Simulation summary

Compound; System; Method; Remark; ¹⁷O QCC (C_Q) [MHz]; Asymmetry parameter of the nuclear quadrupole interaction
am-InGaZnO4; "O atom (bonded to 1 In, 1 Ga and 1 Zn; 3.53 Å from the defect) at interstitial H (charge -1; as a hydroxyl; nearest metals In at 2.6 Å, Zn at 2.6 Å, Ga at 2.7 Å, Ga at 2.8 Å and In at 3.0 Å)"; r2SCAN; "such values missed their lab check; a learned potential made the glass; metals trap two of the electrons, and in HSE06 such forms are almost never as stable as charge +1; includes a lasting rearrangement of the glass"; 5.84; 0.15